Computed values

r2SCAN run on distorted rutile MoO2 finished: mass per unit volume = 6.47 g/cc, cohesive energy per atom = 5.88 eV per atom, electronic density of states at the Fermi level N(E_F) = 0.16 per eV per atom; vs observed: density 6.5 g/cm³ (monoclinic (distorted rutile)), cohesive energy 6.03 eV per atom (atomization enthalpy at 298 K, from measured heats, thermochemical cycle)
HSE06, as a correction to r2SCAN+rVV10 run on ordered InSe0.5S0.5(0001) surface (P3m1) (remark: from the mean of two unlike faces) finished: HSE06-calculated ionization energy (IE) = 5.15 eV, depth of the HSE06 conduction band edge below the vacuum level at the most stable surface = 4.21 eV
r2SCAN run on Ni9Zn2SbN3 (P4/mmm) finished: formation enthalpy = -0.09 eV per atom
r2SCAN run on La2WO6 (P212121) finished: total magnetic moment per atom = 0.00 μ_B/atom
HSE06 run on HgAl2Se2 (P-3m1) finished: calculated VBM–CBM gap = 0.58 eV
r2SCAN+rVV10 run on CsAlWSi2N5 (P3) finished: shear elastic modulus = 21 GPa, E-modulus = 54 GPa
r2SCAN+rVV10 run on In4SbP3 (P-43m) finished: formation enthalpy = -0.27 eV per atom
LDA run on MgRuSi (P4/nmm) finished: average volume per atom = 16.1 Å³ per atom